| Crystal | Case | Theory | Remark | Ferroelectric modulation of the two-interface mean electron barrier (P↑ minus P↓) [eV] | net energy change on reversing the polarization from down to up [J/m^2] |
|---|---|---|---|---|---|
| a shorted capacitor of wurtzite Al0.67Sc0.33N (0001) between Mo(110) electrodes | 8 cation planes thick, ordered alloy with zigzag chains of the rarer cation, bcc Mo strained to fit the film, abrupt single-domain model, with Pt in place of the metal of the electrode's first plane at its top interface | RPBE on r²SCAN+rVV10 geometries | not checked against measurements; an electrode reconstructed | -0.25 | -1.53 |